Computed values

At the r2SCAN+rVV10 level, a free-standing (110) film of 5 cation layers cut from polar orthorhombic (Pmn21) HfO2 (indexed on a 3.4 × 5.1 × 3.8 Å cell, at +3% biaxial strain, bare) (remark: not checked against measurements) shows an interlayer spacing between cation layers 1 and 2 (numbered from the surface, averaged over both faces) of 2.734 Å and an interlayer spacing between cation layers 2 and 3 (numbered from the surface, averaged over both faces) of 2.756 Å.